First-principles data

IrNi3SiGe (P-6m2) by r²SCAN → density of states within about 0.2 eV of the Fermi level 0.574 states/eV per atom
Ti3Sn (Pm-3m) by LDA (VWN) → density of states within about 0.2 eV of the Fermi level 1.532 states/eV per atom
In2Sn2O5 (P-3m1), using the In2Zn2O5 cell parameters by TM → density of states within about 0.2 eV of the Fermi level 0.127 states/eV per atom
MgPd5Ga2 (I4/mmm) by r2SCAN+rVV10 → density of states within about 0.2 eV of the Fermi level 0.324 states/eV per atom
Tl2TaCl2Br4 (C2/m) by N12 (remark: doubtful: a missing or small moment may come from starting with too little spin, or none) → density of states within about 0.2 eV of the Fermi level 1.009 states/eV per atom
UCr2 (Fd-3m) by HSE → density of states within about 0.2 eV of the Fermi level 1.090 states/eV per atom
Zr5WZn2 (I4/mmm), -3% (110) biaxial strain by r2SCAN+SOC → density of states within about 0.2 eV of the Fermi level 1.050 states/eV per atom, energy relative to the unstrained cell 3.537 meV/atom, mean in-plane stress, positive in tension -1.038 GPa
MoCr5AlGa (Pmm2), -1.2% (001) biaxial strain by GAM → density of states within about 0.2 eV of the Fermi level 0.684 states/eV per atom
CaZn (Pm-3m) by LDA → density of states within about 0.2 eV of the Fermi level 0.668 states/eV per atom, mean Fermi velocity 6.012 10⁵ m/s
SrIr2Si2 (I4/mmm), uniaxially strained by +1.5% along [100] by r²SCAN → density of states within about 0.2 eV of the Fermi level 0.243 states/eV per atom, energy relative to the unstrained cell 3.023 meV/atom, uniaxial stress, positive in tension 3.618 GPa
Sc4PdPt3 (R-3m), using the Sc4PdNi3 cell parameters by SG4 → density of states within about 0.2 eV of the Fermi level 0.618 states/eV per atom
Ti2CoNiSi2 (R3m), +1% biaxial strain in the (0001) plane by r2SCAN+rVV10 (remark: doubtful: the average over energy may be far from the value at the Fermi level itself, and can even change the other way) → density of states within about 0.2 eV of the Fermi level 0.618 states/eV per atom
simple cubic barium bismuth oxide, pressure: 2 GPa by GGA-PBEsol → density of states within about 0.2 eV of the Fermi level 0.159 states/eV per atom
InAu2Sb (P4/mmm), uniaxially strained by +1% along [100] by HSE → density of states within about 0.2 eV of the Fermi level 0.328 states/eV per atom, mean Fermi velocity 12.08 10⁵ m/s
NiAgCu2 (P2/m) by LDA → density of states within about 0.2 eV of the Fermi level 0.493 states/eV per atom, mean Fermi velocity 5.203 10⁵ m/s
Cu2Al3 (P-3m1), +0.8% (10-10) biaxial strain by HSE → density of states within about 0.2 eV of the Fermi level 0.190 states/eV per atom
ScHfP2 (P4/mmm) by OFR2 → density of states within about 0.2 eV of the Fermi level 0.316 states/eV per atom, mean Fermi velocity 7.595 10⁵ m/s
ZrWCoSi2 (I-4m2), +1.5% biaxial strain in the (001) plane by rMS-RPBEl → density of states within about 0.2 eV of the Fermi level 0.719 states/eV per atom, spin polarisation near the Fermi level -19.97 %, largest spin moment on one atom 1.252 μB
YTiPt6 (P4/mmm), sheared by +3.38% between the [110] and [001] axes by HSE03 → density of states within about 0.2 eV of the Fermi level 0.361 states/eV per atom, energy relative to the unstrained cell 6.400 meV/atom, shear stress 3.815 GPa
ordered Mg0.5Zn0.5LaAl (Immm) by r2SCAN+SOC → density of states within about 0.2 eV of the Fermi level 0.877 states/eV per atom
Co4ZnGaN2 (P-6m2) by LDA+SOC → density of states within about 0.2 eV of the Fermi level 0.508 states/eV per atom
UBiTe (P4/nmm), +3% (001) biaxial strain by PBEsol+SOC → density of states within about 0.2 eV of the Fermi level 1.866 states/eV per atom, largest spin moment on one atom 2.105 μB, largest orbital moment on one atom, in size 3.408 μB
Sn2PSe2 (R-3m), uniaxially strained by +0.8% along [11-20] by rev-vdW-DF2 → density of states within about 0.2 eV of the Fermi level 0.267 states/eV per atom, energy relative to the unstrained cell 0.453 meV/atom, uniaxial stress, positive in tension 0.686 GPa
Ta5Nb4 (Fmmm), uniaxially strained by -2.25% along [010] by r²SCAN → density of states within about 0.2 eV of the Fermi level 1.306 states/eV per atom
inverse Heusler Mn2CoGe (F-43m), -2.25% biaxial strain in the (001) plane by GGA-PBEsol → density of states within about 0.2 eV of the Fermi level 0.783 states/eV per atom, mean Fermi velocity 1.268 10⁵ m/s, spin polarisation near the Fermi level 90.97 %, largest spin moment on one atom 2.574 μB, magnetocrystalline anisotropy (positive for an easy axis) 0.035 meV/atom, magnetocrystalline anisotropy per volume (positive for an easy axis) 0.503 MJ/m³
PdNi2Zn (P4/mmm), using the PdNi2Al cell parameters by LDA (VWN) → density of states within about 0.2 eV of the Fermi level 1.122 states/eV per atom, mean Fermi velocity 2.672 10⁵ m/s, spin polarisation near the Fermi level -29.73 %, largest spin moment on one atom 0.435 μB
Hf5TaAg2 (P-4m2), uniaxially strained by -1.2% along [001] by GGA-PBEsol → density of states within about 0.2 eV of the Fermi level 0.929 states/eV per atom, energy relative to the unstrained cell 2.216 meV/atom, uniaxial stress, positive in tension -3.044 GPa
Ba4Ga3Pb (Pmm2), using the Ba4Ga3Ge cell parameters by LDA → density of states within about 0.2 eV of the Fermi level 1.067 states/eV per atom
Hf3Te2 (I4/mmm), +2.4% biaxial strain in the (001) plane by rVV10 → density of states within about 0.2 eV of the Fermi level 0.628 states/eV per atom, energy relative to the unstrained cell 16.24 meV/atom, mean in-plane stress, positive in tension 4.188 GPa
MoPt5Cu4 (P4/mmm), +1% (001) biaxial strain by LDA → density of states within about 0.2 eV of the Fermi level 0.792 states/eV per atom
CoInRu4 (Pm), using the CoInNi4 cell parameters by GGA-PBEsol → density of states within about 0.2 eV of the Fermi level 1.058 states/eV per atom
A15 Ti3Ir, uniaxially strained by +1% along [001] by LDA → density of states within about 0.2 eV of the Fermi level 1.350 states/eV per atom, energy relative to the unstrained cell 0.230 meV/atom, uniaxial stress, positive in tension 0.647 GPa